formula, space group, functional, atomic volume [Å^3/atom]
monoclinic CaMo2O5, "P21/m, no. 11", HSE06, 12.9